r²SCAN+U gives hexagonal strontium nickelate in No. 194 a formation energy from the elements of -1.9 eV/atom.